{"compound": "ZrTi2O6", "space_group": "Cm", "system": "at a temperature of 300 K", "method": "r²SCAN", "frequency below which heat is carried (50%) [cm-1]": 78, "frequency below which heat is carried (90%) [cm-1]": 410}
{"compound": "BaPb2BrF5", "space_group": "P4/nmm", "method": "r²SCAN", "remark": "without LO-TO splitting", "highest zone-center phonon [cm⁻¹]": 380}
{"compound": "Ba2SrFe2O6", "space_group": "I4/mmm", "method": "r²SCAN+U", "highest phonon frequency [cm-1]": 628, "highest longitudinal phonon frequency at gamma [cm-1]": 611, "mean phonon frequency [cm-1]": 274, "Debye temperature of the mean phonon frequency [K]": 526, "widest phonon gap [cm-1]": 0, "zero point energy [meV/atom]": 51.0}
{"compound": "Ba2SiSe3S", "space_group": "P2_1/m", "system": "conduction-band electrons", "method": "HSE06+SOC", "Seebeck coefficient at 300 K (doping 1e+18 per cm³) [μV/K]": -508, "Seebeck coefficient at 300 K (doping 1e+19 per cm³) [μV/K]": -313, "Seebeck coefficient at 300 K (doping 1e+20 per cm³) [μV/K]": -142, "Seebeck coefficient at 300 K (doping 1e+21 per cm³) [μV/K]": -47}
{"compound": "antimony(III) selenide (Sb2Se3)", "space_group": "Fdd2", "system": "conduction-band electrons", "method": "r²SCAN+SOC", "remark": "The undoped crystal's own electrons and holes change the coefficient by 10 μV/K or more up to 10¹⁹ per cm³ at 600 K and up to 10²⁰ at 900 K, and the second set's often at heavier doping and lower temperature too. Those values hang on the gap, and on giving electrons and holes the same relaxation time. r2SCAN usually makes a gap too narrow. HSE06 gives these bands a gap of 0.39 eV", "Seebeck coefficient at 600 K (doping 1e+18 per cm³) [μV/K]": -71, "Seebeck coefficient at 600 K (doping 1e+19 per cm³) [μV/K]": -230, "Seebeck coefficient at 600 K (doping 1e+20 per cm³) [μV/K]": -154, "Seebeck coefficient at 600 K (doping 1e+21 per cm³) [μV/K]": -66}
{"compound": "SrNi2Fe(PO4)3", "space_group": "Imma", "method": "r²SCAN+U", "remark": "without LO-TO splitting", "highest zone-center phonon [cm⁻¹]": 1114}
{"compound": "wurtz-stannite Li2CdGeO4", "method": "r²SCAN", "elastic constant (C11) [GPa]": 183, "elastic constant (C12) [GPa]": 73.4, "elastic constant (C13) [GPa]": 73.2, "elastic constant (C22) [GPa]": 102, "elastic constant (C23) [GPa]": 40.6, "elastic constant (C33) [GPa]": 139}
{"compound": "Gd2SnS5", "space_group": "Pbam", "system": "at a temperature of 600 K", "method": "r²SCAN", "cubic forces at classical thermal displacements percent of harmonic": 24, "four phonon percent of heat carrying phonons scattering": 9, "tunnelling percent of conductivity": 15}
{"compound": "hexagonal RbZnF3", "space_group": "P63/mmc", "method": "r²SCAN", "vibrational free energy (50 K) [meV/atom]": 38, "vibrational free energy (100 K) [meV/atom]": 35, "vibrational free energy (200 K) [meV/atom]": 19, "vibrational free energy (298 K) [meV/atom]": -8, "vibrational free energy (600 K) [meV/atom]": -130, "vibrational free energy (1000 K) [meV/atom]": -351}
{"compound": "LiNbO3-type PbZnO3", "space_group": "R3c", "system": "hole carriers", "method": "r²SCAN+SOC", "remark": "The undoped crystal's own electrons and holes change the coefficient by 10 μV/K or more up to 10¹⁹ per cm³ at 300 K, up to 10²⁰ at 600 K and up to 10²¹ at 900 K, and the second set's often at heavier doping and lower temperature too. Those values, of which some even have their sign reversed, hang on the gap, and on giving electrons and holes the same relaxation time. r2SCAN usually makes a gap too narrow. HSE06 gives these bands a gap of 1.19 eV", "Seebeck coefficient at 600 K (doping 1e+18 per cm³) [μV/K]": -149, "Seebeck coefficient at 600 K (doping 1e+19 per cm³) [μV/K]": -101, "Seebeck coefficient at 600 K (doping 1e+20 per cm³) [μV/K]": 328, "Seebeck coefficient at 600 K (doping 1e+21 per cm³) [μV/K]": 224}
{"compound": "ScVCo2Sb2", "space_group": "Pmn2_1", "system": "at a temperature of 300 K", "method": "r²SCAN", "median free path (heat carriers) [nm]": 66, "median speed (heat carriers) [km/s]": 3.0, "median lifetime (heat carriers) [ps]": 19}
{"compound": "Ba6Ru2ON6", "space_group": "R-3", "method": "r²SCAN", "rms displacement along one axis at 0 K (Ba) [Å]": 0.041, "rms displacement along one axis at 0 K (Ru) [Å]": 0.038, "rms displacement along one axis at 0 K (O) [Å]": 0.066, "rms displacement along one axis at 0 K (N) [Å]": 0.070}
{"compound": "Cs2H6TeO6Cl2", "space_group": "P2_1/c", "system": "hole carriers", "method": "r²SCAN+SOC", "remark": "The holes are so heavy that they may hop rather than move in bands, which the calculation assumes", "highest power factor over relaxation time (300 K) [×10¹⁰ W/(m K² s)]": 4.0, "highest power factor over relaxation time (600 K) [×10¹⁰ W/(m K² s)]": 3.5, "highest power factor over relaxation time (900 K) [×10¹⁰ W/(m K² s)]": 3.0}
{"compound": "CaHfGe2O7", "space_group": "C2", "method": "r²SCAN", "remark": "without LO-TO splitting", "highest zone-center phonon [cm⁻¹]": 893}
{"compound": "MgIn2S4", "space_group": "Fd-3m", "system": "electrons", "method": "HSE06+SOC", "highest power factor over relaxation time (300 K) [×10¹⁰ W/(m K² s)]": 8.1, "highest power factor over relaxation time (600 K) [×10¹⁰ W/(m K² s)]": 24, "highest power factor over relaxation time (900 K) [×10¹⁰ W/(m K² s)]": 45}
{"compound": "BaSrMgBi2", "space_group": "Cmc21", "method": "HSE06+SOC", "undoped Seebeck coefficient (c, 300 K) [μV/K]": 448, "undoped Seebeck coefficient (c, 600 K) [μV/K]": 217, "undoped Seebeck coefficient (c, 900 K) [μV/K]": 137}
{"compound": "Sr10MgRu4O20", "space_group": "I4/m", "system": "at 600 K", "method": "r²SCAN", "lattice thermal conductivity within one 100 nm grain (a) [W/(m K)]": 2.1, "lattice thermal conductivity within one 100 nm grain (b) [W/(m K)]": 2.1, "lattice thermal conductivity within one 100 nm grain (c) [W/(m K)]": 1.6}
{"compound": "CaBi4O9", "space_group": "P2/c", "method": "r²SCAN+SOC", "remark": "The undoped crystal's own electrons and holes change the coefficient by 10 μV/K or more up to 10¹⁸ per cm³ at 900 K, and the second set's often at heavier doping and lower temperature too. Those values hang on the gap, and on giving electrons and holes the same relaxation time. r2SCAN usually makes a gap too narrow. HSE06 gives these bands a gap of 2.13 eV", "undoped carriers of each sign (900 K) [per cm³]": 8.1e+16}
{"compound": "YBiOS2", "space_group": "P4/nmm", "method": "r²SCAN+rVV10", "mean on site force constant (Y) [N/m]": 192, "mean on site force constant (Bi) [N/m]": 122, "mean on site force constant (O) [N/m]": 184, "mean on site force constant (S) [N/m]": 81}
{"compound": "ordered Mg0.5Zn0.5S", "space_group": "Pmn2_1", "method": "r²SCAN", "highest phonon frequency [cm-1]": 416, "highest longitudinal phonon frequency at gamma [cm-1]": 416, "mean phonon frequency [cm-1]": 230, "Debye temperature of the mean phonon frequency [K]": 441, "widest phonon gap [cm-1]": 14, "zero point energy [meV/atom]": 42.8}
{"compound": "CsAu3Se2", "space_group": "P-3m1", "method": "r²SCAN+rVV10", "highest phonon frequency [cm-1]": 247, "highest longitudinal phonon frequency at gamma [cm-1]": 245, "mean phonon frequency [cm-1]": 98, "Debye temperature of the mean phonon frequency [K]": 188, "widest phonon gap [cm-1]": 96, "zero point energy [meV/atom]": 18.2}
{"compound": "IrSbTe", "space_group": "P2_13", "method": "r²SCAN+SOC", "remark": "The undoped crystal's own electrons and holes change the coefficient by 10 μV/K or more up to 10¹⁸ per cm³ at 900 K, and the second set's often at heavier doping and lower temperature too. Those values hang on the gap, and on giving electrons and holes the same relaxation time. r2SCAN usually makes a gap too narrow. HSE06 gives these bands a gap of 1.22 eV", "undoped Seebeck coefficient with scattering by density of states (600 K) [μV/K]": -146, "undoped Seebeck coefficient with scattering by density of states (900 K) [μV/K]": -162}
{"compound": "TiGeSb", "space_group": "P4/nmm", "method": "r²SCAN", "electron phonon coupling lambda": 0.34, "three lowest branches share of lambda [%]": 24, "superconducting temperature [K]": 0.00, "superconducting temperature anisotropic [K]": 0.00, "Sommerfeld coefficient with phonon enhancement [mJ/(K² mol of formula units)]": 3.9, "states of both spins at Fermi level [per eV per atom]": 0.41}
{"compound": "ilmenite cadmium metastannate", "space_group": "R-3", "method": "r²SCAN", "energy above hull [meV/atom]": 1, "cohesive energy [eV/atom]": 4.21, "density [g/cm³]": 7.13, "formation energy with spin-orbit coupling [eV/atom]": -1.638, "lab value": "CdSnO3 (perovskite type, Pnma): density 7.615 g/cm³ (X-ray cell volume)"}